hexagonal lanthanum oxide, Pt_i by HSE06 (remark: this charge state isn't settled) -> nearest-neighbour distance dNN of Pt (neighbour: La), charge -2 2.66 angstrom